Task: estimate the r²SCAN+rVV10 result for the reaction O-H* + HfCp(OMe)3 → O-Hf(OMe)3* + CpH (HfCp(OMe)3 = (cyclopentadienyl)trimethoxohafnium) on OH-terminated amorphous Al2O3 (7.2 OH nm⁻²) (surface cell area 1.11 nm²) (remark: one patch of a glass that a learned potential made; other bonds change too; the slab has a lower form).
Answer: product-state length of the newly formed Hf–O bond 2.22 Å

Q: What does r²SCAN+rVV10 give for the reaction OH* + AcOH → OAc* + H2O (AcOH = acetic acid) on amorphous HfO2 with 6.7 OH per nm² (1.19 nm² cell) (remark: one patch of a glass that a learned potential made)?
A: The product-state length of the newly formed Hf–O bond is 2.24 Å.

Q: What does r²SCAN+rVV10 give for the reaction O-H* + Hf(OtBu)4 → O-Hf(OtBu)3* + tBuOH (Hf(OtBu)4 = tetrakis(tert-butoxo)hafnium) on amorphous Ta2O5 with 4.7 OH per nm² (1.27 nm² cell) (remark: one patch of a glass that a learned potential made; the slab has a lower form)?
A: The product-state length of the newly formed Hf–O bond is 1.93 Å.

Q: What does r²SCAN+rVV10 give for the reaction O-H* + HfCpCl3 → O-HfCl3* + CpH (HfCpCl3 = trichloro(cyclopentadienyl)hafnium) on OH-terminated amorphous TiO2 (4.1 OH nm⁻²) (surface cell area 1.46 nm²) (remark: one patch of a glass that a learned potential made)?
A: The product-state length of the newly formed Hf–O bond is 2.25 Å.

Task: estimate the r²SCAN+rVV10 result for the reaction O-Hf(C5H5)(NMe2)2* + H2O2 → O-Hf(C5H5)(NMe2)(OOH)* + HNMe2 (co-reactant's ligand exchange; following O-H* + HfCp(NMe2)3 → O-Hf(C5H5)(NMe2)2* + HNMe2; the grafted Hf is bonded to one O of the surface) on α-cristobalite SiO2(101) surface with a single-silanol density of 4.9 nm⁻² (1.63 nm² supercell).
Answer: bond distance of the new Hf-O bond in the product state 1.96 Å and bond distance of the new H-O bond in the product state 0.98 Å

Task: estimate the r²SCAN+rVV10 result for the reaction HfCp2Me2 → Hf(C5H5)2Me* + Me* (HfCp2Me2 = bis(cyclopentadienyl)dimethylhafnium) on amorphous WO3 slab with a surface OH density of 4.1 per nm², modeling the native oxide on tungsten (surface cell area 1.46 nm²) (remark: one patch of a glass that a learned potential made).
Answer: product-state length of the newly formed Hf–O bond 2.06 Å and product-state length of the newly formed C–W bond 2.17 Å

Task: estimate the r²SCAN+rVV10 result for the reaction O-H* + HfCp(NMe2)3 → O-Hf(NMe2)3* + CpH (HfCp(NMe2)3 = (cyclopentadienyl)tris(dimethylamido)hafnium) on hydroxylated m-ZrO2(-111), bridging OH coverage 4.5 nm⁻² (surface cell area 1.33 nm²) (remark: other bonds change too).
Answer: product-state length of the newly formed Hf–O bond 1.91 Å